Calculated properties

Compound; Space group; System; Theory; Result
Rh2CoPtAl4; R-3m; +2% biaxial strain in the (0001) plane; DFT (PBEsol); atomic volume 13.4 Å³ per atom
AgCuFe2Pd6; Cm; -; DFT (r2SCAN); "density of electronic states g(E) within roughly 0.2 eV on either side of the Fermi level 0.562 states/eV per atom; spin polarization around the Fermi energy -47.69 %; largest single-site spin moment (m_max) 3.290 μB"